Simulation summary

Calculations on Ru2Si deposited on GaAs(110) with r²SCAN with HSE06 band edges (remark: this method failed a lab check: a barrier's change between two contacts on one III–V crystal; this method failed a lab check: a barrier's change between two nitrides or other such compounds on Si or Ge) yield a Schottky barrier height for electrons of 0.542 eV and a Schottky barrier height for holes of 0.683 eV.

With r²SCAN with HSE06 band edges, we obtain for La5Si3 deposited on Ge(111) a Schottky barrier height for electrons of 0.468 eV and a Schottky barrier height for holes of 0.184 eV.

Calculations on Pnma NiGe(001) on P2/c GdTaO4(001), fit 2 with r²SCAN+rVV10 with HSE06 band edges (remark: this method failed a lab check: a barrier's change between two metals on one substrate; 4f levels left out) yield a Schottky barrier height for electrons of 0.980 eV and a Schottky barrier height for holes of 4.62 eV.

Calculations on InSe(0001) [P6_3/mmc] covered by tetragonal MoSi2(110) with r²SCAN+rVV10 with HSE06 band edges (remark: this method failed a lab check: a barrier's change between two metals on one substrate) yield a Schottky barrier height for electrons of -0.138 eV and a Schottky barrier height for holes of 1.26 eV.

Calculations on orthorhombic Y3TaO7(010) covered by A15 Nb3Te(100) with r²SCAN+rVV10 with HSE06 band edges (remark: this method failed a lab check: a barrier's change between two metals on one substrate) yield a Schottky barrier height for electrons of 0.937 eV and a Schottky barrier height for holes of 4.13 eV.

Calculations on a film of Re(0001) on HfO2(−111) (baddeleyite type) with r²SCAN+rVV10 with HSE06 band edges yield a Schottky barrier height for electrons of 1.98 eV.

Calculations on chalcopyrite AgAlTe2(110) covered by orthorhombic TiSi(110) with r²SCAN+rVV10 with HSE06 band edges (remark: this method failed a lab check: a barrier's change between two metals on one substrate) yield a Schottky barrier height for electrons of 1.03 eV and a Schottky barrier height for holes of 0.930 eV.

With r²SCAN+rVV10 with HSE06 band edges, we obtain for zircon-type HfSiO4(100) covered by orthorhombic Nb2B3(010) (remark: this method failed a lab check: a barrier's change between two metals on one substrate) a Schottky barrier height for electrons of 1.99 eV and a Schottky barrier height for holes of 5.30 eV.

With r²SCAN+rVV10 with HSE06 band edges, we obtain for trigonal Ge2As2Te5(0001) covered by orthorhombic ZrSi(001) (remark: this method failed a lab check: a barrier's change between two metals on one substrate) a Schottky barrier height for electrons of -0.0129 eV and a Schottky barrier height for holes of 0.465 eV.

With r²SCAN+rVV10 with HSE06 band edges, we obtain for Fm-3m Au(111) on Pnma Ca2SiO4(010) (remark: this method failed a lab check: a barrier's change between two metals on one substrate) a Schottky barrier height for electrons of 3.37 eV and a Schottky barrier height for holes of 2.56 eV.

With r²SCAN+rVV10 with HSE06 band edges, we obtain for Fm-3m Cu(111) on Pna21 MgSiN2(100) (remark: this method failed a lab check: a barrier's change between two metals on one substrate) a Schottky barrier height for electrons of 3.16 eV and a Schottky barrier height for holes of 2.42 eV.

With r²SCAN+rVV10 with HSE06 band edges, we obtain for thortveitite-type In2Si2O7(010) covered by hexagonal TaB2(10-12) (remark: this method failed a lab check: a barrier's change between two metals on one substrate) a Schottky barrier height for electrons of 0.818 eV and a Schottky barrier height for holes of 3.96 eV.

With r²SCAN with HSE06 band edges, we obtain for Pd on CdZnTe2(001) (remark: this method failed a lab check: a barrier's change between two contacts on one III–V crystal; this method failed a lab check: a barrier's change between two nitrides or other such compounds on Si or Ge) a Schottky barrier height for electrons of 0.727 eV and a Schottky barrier height for holes of 0.750 eV.

With r²SCAN+rVV10 with HSE06 band edges, we obtain for tetragonal Ba2ZnN2(110) covered by face-centered cubic Au(110), lattice match 2 (remark: this method failed a lab check: a barrier's change between two metals on one substrate) a Schottky barrier height for electrons of 0.364 eV and a Schottky barrier height for holes of 0.820 eV.

With r²SCAN+rVV10 with HSE06 band edges, we obtain for skutterudite IrAs3(100) covered by face-centered cubic Au(100) (remark: this method failed a lab check: a barrier's change between two metals on one substrate) a Schottky barrier height for electrons of 1.12 eV and a Schottky barrier height for holes of -0.389 eV.

Calculations on P21/c MoO2(010) on Fm-3m HfO2(111) with r²SCAN+rVV10 with HSE06 band edges (remark: this method failed a lab check: a barrier's change between two metals on one substrate) yield a Schottky barrier height for electrons of 2.75 eV and a Schottky barrier height for holes of 2.69 eV.

Calculations on orthorhombic K2Se3(010) covered by cubic TiN(100) with r²SCAN+rVV10 with HSE06 band edges (remark: this method failed a lab check: a barrier's change between two metals on one substrate) yield a Schottky barrier height for electrons of 0.146 eV and a Schottky barrier height for holes of 1.34 eV.

With r²SCAN+rVV10 with HSE06 band edges, we obtain for P4/mmm CoPt(001) on Pa-3 RuSe2(100) (remark: this method failed a lab check: a barrier's change between two metals on one substrate) a Schottky barrier height for electrons of -0.101 eV and a Schottky barrier height for holes of 1.33 eV.

With r²SCAN+rVV10 with HSE06 band edges, we obtain for orthorhombic Bi2GeO5(100) covered by hexagonal Ta4AlC3(0001) (remark: this method failed a lab check: a barrier's change between two metals on one substrate) a Schottky barrier height for electrons of 1.29 eV and a Schottky barrier height for holes of 2.25 eV.

With r²SCAN+rVV10 with HSE06 band edges, we obtain for cubic C(100) covered by L12 TmIn3(100) (remark: this method failed a lab check: a barrier's change between two metals on one substrate; 4f levels left out) a Schottky barrier height for electrons of 4.44 eV and a Schottky barrier height for holes of 0.870 eV.

Calculations on tetragonal PrSF(001) covered by TiSi2(001) [Fddd] with r²SCAN+rVV10 with HSE06 band edges (remark: this method failed a lab check: a barrier's change between two metals on one substrate; 4f levels left out) yield a Schottky barrier height for electrons of -0.177 eV and a Schottky barrier height for holes of 2.25 eV.

Calculations on monoclinic Ag2SiS3(001) covered by 3C-Ag(100) with r²SCAN+rVV10 with HSE06 band edges (remark: this method failed a lab check: a barrier's change between two metals on one substrate) yield a Schottky barrier height for electrons of 0.948 eV and a Schottky barrier height for holes of 1.56 eV.

With r²SCAN+rVV10 with HSE06 band edges, we obtain for trigonal CaZn2P2(0001) covered by face-centered cubic Pd(111) (remark: this method failed a lab check: a barrier's change between two metals on one substrate) a Schottky barrier height for electrons of 0.807 eV and a Schottky barrier height for holes of 0.689 eV.

With r²SCAN+rVV10 with HSE06 band edges, we obtain for orthorhombic Si2N2O(100) covered by trigonal Sb2Te(0001) (remark: this method failed a lab check: a barrier's change between two metals on one substrate) a Schottky barrier height for electrons of 3.31 eV and a Schottky barrier height for holes of 3.34 eV.